Computed values

Q: What does RPBE give for the (001) surface of Ti2CuHg (P4/nmm, No. 129) (remark: on (001), next to Hg)?
A: The DFT-RPBE energy of side-by-side H2O dissociation products is 1.44 eV.

Q: What does RPBE give for the (11-2) surface of Fe3Ga2 (C2/m, No. 12) (remark: on (11−2), O next to Ga, H to Fe)?
A: The DFT-RPBE energy of side-by-side H2O dissociation products is 0.41 eV.

Task: estimate the RPBE result for the (001) surface of Ta2RuAu (P4/nmm) (remark: on (001), next to Au).
Answer: DFT-RPBE energy of side-by-side H2O dissociation products 1.30 eV

Task: estimate the RPBE result for the (0001) surface of Ca3Si8H (R-3m, No. 166) (remark: on (0001), O next to Ca, H to Si).
Answer: DFT-RPBE energy of side-by-side H2O dissociation products -1.24 eV